Within optB88-vdW, ordered Mg0.2Zn0.8Te0.6Se0.4 (space group P1, no. 1) (remark: doubtful: it includes the strain energy of another functional's geometry) is found to have a formation enthalpy of -0.63 eV atom⁻¹.
ordered HfSn0.5Ge0.5O4 (space group C222, no. 21) was studied in vdW-DF, where its formation enthalpy equals -2.57 eV atom⁻¹.
Within DFT-HSE06, ordered Sc2P0.5As0.5Bi (space group P2/m, no. 10) is found to have a formation enthalpy of -1.22 eV atom⁻¹.
Within rev-vdW-DF2, AsGa5N3P (space group Imm2, no. 44) (remark: doubtful: it includes the strain energy of another functional's geometry) is found to have a formation enthalpy of -0.28 eV atom⁻¹.
kesterite Cu2MgSe4Sn was studied in rSCAN (remark: doubtful: it includes the strain energy of another functional's geometry), where its formation enthalpy equals -0.62 eV atom⁻¹.
Within DFT-PBEsol, AgCd2GaO4 (space group I-42m, no. 121) is found to have a formation enthalpy of -1.10 eV atom⁻¹.
CuSTe2 (space group Cm, no. 8) was studied in DFT-HSE06, where its formation enthalpy equals 0.02 eV atom⁻¹.
Within DFT-HSE06, Ca2NbO3 (space group C2/m) is found to have a formation enthalpy of -2.41 eV atom⁻¹.
Within DFT-r2SCAN, AgCu2Ni (space group Pmm2, no. 25) is found to have a formation enthalpy of 0.15 eV atom⁻¹.
HfNb2 (space group P-62m, no. 189) was studied in WC (remark: doubtful: it includes the strain energy of another functional's geometry), where its formation enthalpy equals 0.27 eV atom⁻¹.
Within MS0, InB4P4Sb (space group I-4) is found to have a formation enthalpy of -0.13 eV atom⁻¹.
Within DFT-PBEsol, InGaAl2P4 (space group Amm2) is found to have a formation enthalpy of -0.42 eV atom⁻¹.
Ag2Co5 (space group I4/mmm) was studied in MACE-MPA-0 (machine-learned potential), where its formation enthalpy equals 0.17 eV atom⁻¹.
LaAuAl (space group C2/m) was studied in DFT-r2SCAN, where its formation enthalpy equals -0.72 eV atom⁻¹.
Within MS0, MoRuTaV (space group P4mm, no. 99) is found to have a formation enthalpy of -0.34 eV atom⁻¹.
Within DFT-r2SCAN, BeMgCd2TeSe3 (space group Cm) is found to have a formation enthalpy of -0.85 eV atom⁻¹.